{"formula": "hydroxylated m-HfO2(-111) with terminal and bridging OH coverages of 2.3 and 2.3 nm⁻²", "case": "surface Hf atom (bonded to 6 O, and to O of the adsorbate; 1.9 Å below the adsorbate-free surface's top heavy atom; one of 2 alike) beside intact adsorbed tricarbonyl(1,3-cyclohexadiene)ruthenium, coverage = 0.76/nm2", "xc": "r²SCAN ΔSCF on r²SCAN+rVV10 geometries", "remark": "its lab check passed, but had no case like this; its calibration, in a metal, may not carry over; less sure for a transition metal in a compound", "Hf 4f7/2 core-electron binding energy (CEBE) from the adsorbate-free substrate's vacuum level on a scale anchored to one measured line [eV]": 21.53}
{"formula": "amorphous SiO2 surface at a coverage of 4.1 Si-CH3 groups per nm²", "case": "Hf atom (in a molecule with no bond to the surface; bonded to O and 11 C) of intact adsorbed Hf(MeCp)2Me(OMe), coverage = 0.69/nm2", "xc": "r²SCAN ΔSCF on r²SCAN+rVV10 geometries", "remark": "its lab check passed, but had no case like this; one small patch, and a learned potential made the glass; its calibration, in a metal, may not carry over; less sure for a transition metal in a compound", "Hf 4f7/2 core-electron binding energy (CEBE) from the adsorbate-free substrate's vacuum level on a scale anchored to one measured line [eV]": 20.08}